Computed values

one carbon atom introduced into the amorphous Ta$_{50}$Si$_{20}$N$_{30}$ structure, in one cell, at the highest saddle of the easiest endless path, with nearby atoms Si 1.91, Ta 2.11, Ta 2.15, Ta 2.33, Ta 2.53 Å away, without zero-point energy by RPBE on rescaled r2SCAN geometries (remark: not checked against measurements; a cell of the glass isn't fully settled; the settled glass's own saddles weren't calculated, which makes the barrier unsure; a most stable site has a host atom moved to another place, and a lower one may have been missed; for H in metallic glasses such barriers are mostly above the measured ones; a learned potential made the glass) → activation energy of diffusion 2.70 eV